Calculated properties

Si, silicon interstitial adjacent to an antimony substitutional (Si_i–Sb_Si), net spin 0 μB at charge +1 and 1 μB at charge 0, in a metastable form at charge +1 and 0 / HISS (remark: from an extrapolated curve; such barriers missed their lab check, and real ones can be far lower) / classical barrier for electron capture at charge state +1 (configuration-coordinate diagram) 0.16 eV